Calculated properties

[dielectric-dependent r²SCAN hybrid on r²SCAN geometries] GaAs (gallium(III) arsenide) in F4̄3m, #216, iron on the gallium sublattice at the Ga-core 90° Shockley partial dislocation, Burgers vector 1/6⟨112⟩, line along ⟨110⟩, glide plane (111), core structure: glide set, with the double-period reconstruction, one defect per 16.0 Å of line (remark: the same calculation in r2SCAN missed its lab check in Si; includes the potential of a charged line, which depends on the cell): segregation energy to the dislocation for charge state -1, sign chosen so that positive means attraction = 0.11 eV